Calculations on TiNbMoCo(010) (Imm2, no. 44) (6.4 Å thin film) with HSE06 yield an E_vac − EF of 4.4 eV.